Q: What does DFT-HSE06 give for PtSi2 (Fm-3m) (remark: doubtful: it includes the strain energy of another functional's geometry)?
A: The heat of formation is -0.5 eV atom⁻¹.

Q: What does DFT-r2SCAN give for Al2Ga2N2PAs (Amm2) (1 + 1 superlattice)?
A: The average volume per atom is 16 A^3/atom.